Computed values

rev-vdW-DF2 gives CH3CH2CH3(ads) → CH3CH2CH2(ads) + H(ads) on Si-terminated tetragonal MoSi2(112) (remark: this method missed its lab check) an activation barrier from the adsorbed reactant of 1.41 eV and an energy of the transition state relative to the gas-phase reactant of 1.09 eV.
r²SCAN+rVV10 predicts that one Pd atom on free-standing pristine monolayer h-BN, at 4% biaxial tension (where it lands, in a periodic sheet of 72 atoms) has a highest filled level relative to the vacuum (on the atom's side) of -4.89 eV and a lowest empty level relative to the vacuum (on the atom's side) of -2.50 eV.
optB86b-vdW gives a bilayer of WSSe (S-W-Se from the bottom) on MoSSe (Se-Mo-S from the bottom) in AbA BaB stacking (stacking notation starts at the bottom, capitals mark anions, common in-plane lattice imposed on the layers) (remark: not checked against measurements; sensitive to the choice of valence shells) an interlayer spacing between the facing atomic planes of 3.052 Å.
r²SCAN+rVV10 gives HfI4 adsorbed on a full inhibitor layer of butanethiol (bound by BuSH → C4H9S* + ½ H2; 6.1 per nm²), less one molecule per cell, on bare Cu(111) (1.48 nm² cell) (remark: not checked against measurements) a molecular adsorption energy (negative if bound) of -0.66 eV.
r²SCAN+rVV10 gives the reaction MoOCl4 → MoOCl2* + Cl* + Cl* (in which further bonds part too) on bare C54-phase TiSi2(001) (A = 1.57 nm² per cell) (remark: not checked against measurements; other bonds change too; the slab has a lower form) a reaction energy (from the separated reactants to the adsorbed products) of -6.88 eV.
r²SCAN+rVV10 predicts that a substrate-free ZrO2 film 3 cation layers thick, cut parallel to the (112) plane of the tetragonal P42/nmc crystal (indices based on a 3.6 × 3.6 × 5.2 Å unit cell, bare surfaces, symmetry preserved) (remark: not checked against measurements; keeps its phase only while its symmetry is held) has a mean cation Bader charge in cation layer 1 (counted from the surface, mean of both faces) of 2.59 e and a mean cation Bader charge in cation layer 2 (counted from the surface, mean of both faces) of 2.62 e.
rev-vdW-DF2 predicts that atomic F adsorbed on bare Re(0001) (coverage 0.95 per nm²) (remark: the same calculation in r2SCAN+rVV10 missed its lab check) has an adsorption energy (negative if bound) of -4.46 eV and an adsorption energy (against half a free F2 molecule) of -3.28 eV.
B2GP-PLYP-D3(BJ)//ωB97X-D3(BJ) predicts that gaseous InMe2I (name: iododimethylindium) (remark: not checked against measurements) has a vertical ionization energy of 8.87 eV, an adiabatic ionization energy of 8.44 eV and an adiabatic electron affinity of 0.93 eV.
PBEsol ΔSCF on HSE06 geometries gives a Hf atom (bonded to 6 O at 1.99 to 2.23 Å; 0.4 Å into the amorphous SiO2 from the SiO2/HfO2 interface nearest the channel's lower face) in a stack of Al-doped HfO2/SiO2 gate stack on Si(001) (remark: atoms' shifts narrowly missed their lab check; one small model of the interface; a final state kept from drawing electrons into an empty level; the frozen core made Hf's shifts 21% too large in test molecules; includes this model's interface dipole) a core-level Hf 4f binding-energy shift (relative to the mean line inside the amorphous HfO2) of 0.14 eV, an initial-state part of the Hf 4f shift (relative to the mean line inside the amorphous HfO2) of -0.08 eV and a final-state (screening) part of the Hf 4f shift (relative to the mean line inside the amorphous HfO2) of 0.22 eV.
rev-vdW-DF2 predicts that the transfer of one chlorine atom from adsorbed Al(CH3CH(CH2)CH3)Cl2 to the Al/Sc-terminated Al3Sc(111) surface leaving adsorbed Al(CH3CH(CH2)CH3)Cl has a Al-Cl distance in the transition state (breaking bond) of 3.15 Å, a magnitude of the transition state's imaginary frequency (rigid slab) of 40 cm-1, a net Bader charge on the adsorbate in the transition state of -1.04 e and a zero-point correction to the forward barrier of -0.01 eV.
PBEsol ΔSCF on r²SCAN+rVV10 geometries gives a C atom (bonded to 2 F and C; one of 2 alike) of gaseous tetrafluoroethylene (C2F4) (isolated molecule) a core-level C 1s binding energy (from the vacuum level, calibrated to one measured line) of 296.25 eV and a core-level C 1s binding-energy shift (relative to C bonded to 4 H in gaseous CH4) of 5.41 eV.
ωB97M-V/C-PCM//B3LYP-D4 predicts that the aqueous cleavage of the Ge-Ge bond of GeH2(GeH3)-GeH3 (a cluster model of germanium) by HF with acetic acid (microsolvated by 3 additional H2O, c(preassociated etchant) = 1 mol/L, direct path without an adduct) (remark: this method missed its lab check) has a Gibbs energy of the reactant complex relative to the separated reactants (25 °C) of 40.0 kJ/mol, a Gibbs energy of the transition state relative to the separated reactants (Ge-F forms, Ge-Ge breaks and 2 H transfers, 25 °C) of 171.3 kJ/mol and a Gibbs energy of the product complex relative to the separated reactants (25 °C) of 47.8 kJ/mol.
r²SCAN + harmonic transition-state theory gives an N dangling bond (backed by three Ga) near the interface of SiO2 on the polar faces of GaN (0.8 Å into the GaN from interface 2, the N face, (000-1), of GaN against SiO2, total charge 0, reaction: N-H → bare N + H on a nearby anion) (remark: one path at one site in one model; only H's modes are counted, with one too many at the saddle; no tunnelling; not checked against measurements) a kinetic isotope effect on the forward rate, hydrogen over deuterium (at 125 °C) of 2.8 and a kinetic isotope effect on the forward rate, hydrogen over deuterium (at 400 °C) of 1.7.
rev-vdW-DF2 predicts that the reaction Al(CH3CH(CH2)CH3)2(iPr-amd)* → Al(CH3CH(CH2)CH3)(iPr-amd)* + CH3CH(CH2)CH3* on Al/Co-terminated CoAl(110) (iPr-amd: N,N'-diisopropylacetamidinate) (remark: this method puts whole depositions too far uphill) has a reaction energy (each species adsorbed separately) of -1.05 eV.
transition-state theory on RPBE//r²SCAN+rVV10 gives the reaction Si-H* + MoO2Cl2 → Si-Cl* + MoHO2Cl (ligand's swap with surface hydrogen) on Si(100)-2×1 with both atoms of every dimer capped by a single H (A = 1.18 nm² per surface cell) (remark: not checked against measurements) a log10 of the rate of crossing the barrier in s⁻¹ (from the gas at 1 Torr, per free site, 100 °C) of -20.9, a log10 of the rate of crossing the barrier in s⁻¹ (from the gas at 1 Torr, per free site, 200 °C) of -16.3, a log10 of the rate of crossing the barrier in s⁻¹ (from the gas at 1 Torr, per free site, 300 °C) of -13.4 and a log10 of the rate of crossing the barrier in s⁻¹ (from the gas at 1 Torr, per free site, 400 °C) of -11.3.
r²SCAN+rVV10//rev-vdW-DF2 predicts that SiI3OC(CH3)(CHC(CH3)(O)) surface species on Si-terminated NiSi2(111) (remark: the same calculation in rev-vdW-DF2 missed its lab check on binding energies; a lower, chelated state may have been missed) has a harmonic free energy of adsorption at 10 Pa (200 °C) of -0.58 eV, a harmonic free energy of adsorption at 10 Pa (300 °C) of -0.25 eV and a harmonic free energy of adsorption at 10 Pa (400 °C) of 0.08 eV.
ωB97M-V//ωB97X-D3(BJ) gives gaseous NbI2⁺ (triplet, cation of: niobium diiodide) (remark: the singlet is spin-contaminated, so the true gap is probably about twice this) an electronic energy of the singlet relative to the triplet of 0.33 eV.
one-shot HSE06 on r²SCAN+rVV10 orbitals and geometries gives a slab model of the antipolar orthorhombic Pbca HfO2 (100) surface (free-standing, 6 cation layers) ((a, b, c) = (10.0, 5.2, 5.0) Å for indexing, 2:1 Cl-for-O exchange on both faces, 1 O replaced per face per 26 Å² cell) (remark: not checked against measurements; the k-mesh can miss a band edge) an ionisation energy (mean of both faces) of 8.35 eV, an electron affinity (mean of both faces) of 3.68 eV and a calculated band gap (counting any surface states) of 4.7 eV.
r²SCAN on r²SCAN+rVV10 geometries gives one Xe atom in amorphous silicon oxycarbide with 9% C and no H (modelled as Si42C10O64) (at one cell's lowest site, centred 3.43 Å from the nearest atom of the undisturbed glass, closest contact Xe to O 3.47 Å) (remark: not checked against measurements; the glass is a bond-switching model) a solution energy (from the free gas, negative if bound) of -0.05 eV.
r²SCAN+rVV10 predicts that a Si atom (in Cl5Si2; bonded to 2 Cl and Si, and to 3 O of the surface) of reacted Si2Cl6 (split into Cl5Si2 (on Al and O) and Cl (on Al)) on clean α-Al2O3(0001) slab (adsorbate coverage of 0.73 per nm²) (remark: other products may be lower) has a shortest bond length Si-Cl of 2.39 Å, a longest bond length Si-Cl of 2.40 Å, a bond length Si-Si of 2.50 Å, a shortest bond length Si-O (to the surface) of 1.75 Å, a longest bond length Si-O (to the surface) of 1.80 Å and a height above the adsorbate-free surface's top heavy atom of 1.0 Å.
HSE06 (relaxed in HSE06) + transition-state theory with r²SCAN prefactors gives O-vacancy defect in a-InGaZnO4 cooled at 270 K ps⁻¹ (averaged over samples) (remark: a learned potential made the glass; not checked against measurements) a log10 of the defect's diffusivity in cm²/s (at 100 °C, Fermi level at the conduction band minimum, with trapping at charge 0) of -21.8, a log10 of the defect's diffusivity in cm²/s (at 200 °C, Fermi level at the conduction band minimum, with trapping at charge 0) of -17.4, a log10 of the defect's diffusivity in cm²/s (at 300 °C, Fermi level at the conduction band minimum, with trapping at charge 0) of -14.5 and a log10 of the defect's diffusivity in cm²/s (at 400 °C, Fermi level at the conduction band minimum, with trapping at charge 0) of -12.5.
rev-vdW-DF2 on r²SCAN+rVV10 geometries gives one Ar atom in amorphous Si:H at 10 at.% H concentration (cell composition H12Si108) (lowest-energy interstitial site of one cell, centre 2.31 Å from the nearest pristine host atom, shortest contact with the host Ar···H 2.47 Å) (remark: not checked against measurements; a learned potential made the glass) a solution energy (from the free gas, negative if bound) of 0.11 eV.
PBEsol + non-self-consistent spin-orbit coupling on rescaled r²SCAN geometries predicts that an unsupported (110) film with a thickness of 0.23 nm, made of elemental tantalum (Ta) (Im-3m, cubic) (1 monolayer, 300 K, transport along [001]) (remark: not checked against measurements) has a ballistic conductance per width of 6.83 G₀/nm, a ballistic conductance per cross-sectional area of 2.28 ×10¹⁵ S/m², a ratio to the bulk's ballistic conductance per area of 1.22 and a ratio to the bulk's conductivity (at the same constant relaxation time) of 1.31.
r²SCAN+rVV10 predicts that the band of the O-H stretch of weakly hydrogen-bonded OH bonded to Si (one mode per cell) at the reacting site after the step O-H* + SiMe2(NMe2)2 → O-SiMe2(NMe2)* + HNMe2 on hydroxylated (101) face of α-cristobalite SiO2 with 4.9 OH nm⁻² present as single silanols (in-plane cell area of 1.6 nm²) (remark: the product may have lower forms) has a mean length of the stretching bonds of 0.968 Å, a Cartesian force constant between the bond's two atoms (along the bond) of 47.3 eV/Å² and a hydrogen-bond length from H to O of 2.30 Å.